Computed values

formula, symmetry, case, method, remark, result
Mn₂YSi₂, "I4/mmm, No. 139", "(100)-oriented surface, thickness t = 7.7 Å", HSE06, -, computed band gap 0.00 eV
FrCrN2, Fd-3m, "neutral Cr vacancy, 32-atom cell", PBEsol, -, density of states within about 0.4 eV of the Fermi level 0.195 states/eV per atom
monoclinic tungsten diphosphide, -, "Cl_{P} center (8-fold site), x_Cl = 8.33%", PBEsol, -, density of states within about 0.4 eV of the Fermi level 0.318 states/eV per atom
Cu₃Zr, "P6₃/mmc, No. 194", "(10-10)-oriented surface, thickness t = 9.7 Å", optB88-vdW, doubtful: it includes the strain energy of another functional's geometry, surface energy 1.82 J/m²
In3AlN2P2, Cm, -, TM, -, density of states within about 0.4 eV of the Fermi level 0.070 states/eV per atom
MgHgZn4S6, P3m1, "neutral Hg-on-Zn antisite (site 1 of 4), 36-atom cell, from the pure elements", HSE06, doubtful: it includes the strain energy of another functional's geometry, defect formation energy 1.54 eV
Ba2HgO2Br2, C2/m, "(010) surface, 8.5 Å film", r²SCAN+D4, -, ionization potential 5.42 eV
Mo₃TaSe₇Te, "P1, No. 1", "Sb_{Se} center (site 1 of 7), 1 of 14 replaced", r²SCAN+D3(BJ), -, lattice constant a 3.395 Å; lattice constant b 5.874 Å; lattice constant c 13.35 Å; mean distance from the doped site to its 3 nearest neighbours 2.717 Å; change in volume per atom 0.205 %
YSc2AlO6, R3, "Si substituting for Al, 1 in 4", HSE06, -, substitution energy 3.98 eV
RhCo₃As₄S₄, "R3, No. 146", -, PBEsol+DMFT, -, largest lasting moment of a d shell in the paramagnet 0.000 μB; largest instantaneous moment of a d shell 1.324 μB
Bi₂Sc₃Te, "C2/c, No. 15", -, r2SCAN, -, computed band gap 0.00 eV
NiMg₂Si, "P6₃/mmc, No. 194", -, PET-OMat-S (machine-learned potential), -, energy of formation -0.30 eV per atom